{"formula": "GeS", "case": "ultrathin sheet", "xc": "HSE06@PBE", "calculated minimum vertical band gap [eV]": 1.994}
{"formula": "tetragonal Ba2RuNbO6", "sg": "P4/mmm, tetragonal", "case": "+0.8% (110) biaxial strain", "xc": "MACE-MPA-0 (machine-learned potential)", "energy difference ΔE with respect to the unstrained lattice [meV per atom]": 1.316, "average in-plane normal stress (+ tensile, − compressive) [GPa]": 1.891}
{"formula": "trigonal BeCd3Zn2S6", "sg": "P3m1, trigonal", "xc": "PBEsol", "remark": "without LO-TO splitting", "highest optical phonon frequency at Γ [1/cm]": 598}
{"formula": "monoclinic NaSH", "sg": "P21/m, monoclinic", "xc": "TPSS", "calculated electronic band gap [eV]": 3.64}
{"formula": "rhombohedral GaAlO3", "sg": "R-3c, rhombohedral", "case": "at 2.5 GPa", "xc": "PBEsol", "volume [Å3/atom]": 9.1}
{"formula": "triclinic Sc8InGaAl2N12", "sg": "P-1, triclinic", "case": "-1.5% (001) biaxial strain", "xc": "PBE", "maximum distance from Ga to its first-shell neighbors [angstrom]": 2.186, "relative change in the (001) interplanar spacing [%]": 0.638}
{"formula": "cubic Rb2AgSbCl6", "xc": "PBEsol", "CBM effective mass [m_0]": 0.35}
{"formula": "zinc-blende SnC", "xc": "HSE06", "remark": "doubtful: the pseudopotential, basis or grid may have caused an error", "calculated minimum vertical band gap [eV]": 2.373}
{"formula": "tetragonal SrHfO3", "sg": "P4/mbm, tetragonal", "case": "-4.5% (110) biaxial strain, out-of-plane dimension fixed", "observed": "unstrained SrHfO3 (cubic perovskite, Pm-3m): band gap 6.1 eV", "xc": "GLLB-SC", "calculated electronic band gap [eV]": 6.74}
{"formula": "wurtzite MgO", "sg": "P63mc, hexagonal", "case": "+3% (11-20) biaxial strain", "observed": "unstrained MgO (Fm-3m): band gap 7.8 eV (direct)", "xc": "PBE", "calculated electronic band gap [eV]": 3.42}
{"formula": "rhombohedral ZrGe2N4", "sg": "R3m, rhombohedral", "xc": "PBEsol", "remark": "doubtful", "orientationally averaged effective hole mass (harmonic average) [m_0]": 1.006}
{"formula": "monoclinic MgZn3O4", "sg": "Pm, monoclinic", "case": "Pm ordering, 38% unlike pairs", "xc": "PET-OMat-S (machine-learned potential)", "volume [Å3/atom]": 12.4}
{"formula": "monoclinic ZrGe2SiO8", "sg": "C2, monoclinic", "case": "C2 ordering, 50% unlike pairs", "xc": "SevenNet-0 (machine-learned potential)", "energy measured from that of the C2 ordering with an unlike-pair fraction of 100% [meV per atom]": -6.592}
{"formula": "rhombohedral SnSSe", "sg": "R3m, rhombohedral", "case": "same cell size and shape as MoSSe", "xc": "optB88-vdW", "D(E) averaged from about 0.2 eV below to about 0.2 eV above E_F [states/eV per atom]": 0.674, "average v_F [10⁵ m/s]": 6.191}
{"formula": "orthorhombic In3GaSbBi3", "sg": "Pmm2, orthorhombic", "case": "uniaxial [100] strain of +1%, laterally clamped", "xc": "PBEsol", "energy difference ΔE with respect to the unstrained lattice [meV per atom]": 0.659, "applied uniaxial stress (σ > 0 for tension) [GPa]": 0.705}
{"formula": "monoclinic Ti7IrSi8", "sg": "Pm, monoclinic", "case": "-1% (001) biaxial strain", "xc": "MACE-MPA-0 (machine-learned potential)", "volume [Å3/atom]": 14.4}